| compound | space group | method | volume per atom [Å³ per atom] |
|---|---|---|---|
| Sr2ZnTeO6 | P21/c | DFT (r2SCAN) | 12.6 |